DFT results

| formula | system | functional | remark | result |
|---|---|---|---|---|
| near-interfacial O_i defect in an a-SiO2/a-InGaZnO4 stack | 1.8 Å into the amorphous InGaZnO4 from interface 1, bonded to 1 In + 1 Si + 1 Zn at charge +2, bonded to 1 In + 1 Si + 1 Zn at charge -2 | TASK | one site in one model; the defect moves or rebonds away from this site; not converged with the cell's size; the same calculation in HSE06 missed its lab check | defect level (+1/0) above EV of a-InGaZnO4 0.58 eV |
| an O vacancy with 2 N in place of 2 O beside it near the interface of amorphous Al2O3 on amorphous InGaZnO4 | 0.2 Å into the amorphous InGaZnO4 from interface 1 | HISS | one site in one model; one charge is only metastable; involves a charge at which two N have bonded as N2 or its anion; the defect moves or rebonds away from this site; includes a wider rearrangement of the stack; an unsure charge correction; the same calculation in HSE06 missed its lab check | defect level (+3/+2) above EV of a-InGaZnO4 3.60 eV; defect level (+2/+1) above EV of a-InGaZnO4 3.65 eV |